Simulation summary

We ran r2SCAN+rVV10 on the reaction O-Ta(NMe2)4* + H2S → O-Ta(NMe2)3(SH)* + HNMe2 (co-reactant's ligand exchange; following O-H* + Ta(NMe2)5 → O-Ta(NMe2)4* + HNMe2; the grafted Ta is bonded to one O of the surface) on (101) surface of α-cristobalite SiO₂ with 4.9 Q³ silanols per nm² (1.63 nm² supercell) and found that its TS bond length of the new H-N bond is 1.52 Å, its TS bond length of the new Ta-S bond is 4.28 Å, its TS bond length of the scissile S-H bond is 1.50 Å, its TS bond length of the scissile Ta-N bond is 2.11 Å and its lower limit on ν_i of the TS imaginary mode is 262 cm⁻¹.

When the reaction O-H* + Zr(NMe2)4 → O-Zr(NMe2)3* + HNMe2 (first ligand exchange) on hydroxylated monoclinic ZrO₂(1̄11) with 2.3 terminal OH, 2.3 bridging OH and 2.3 H₂O per nm² (1.33 nm² surface cell) is calculated with r2SCAN+rVV10 (remark: other bonds change too), the d(H–N) at the TS (bond formed) is 1.41 Å, the d(Zr–O) at the TS (bond formed) is 2.24 Å, the d(O–H) at the TS (bond cleaved) is 1.11 Å, the d(Zr–N) at the TS (bond cleaved) is 2.17 Å and the minimum possible magnitude of the imaginary frequency at the saddle point is 76 cm⁻¹.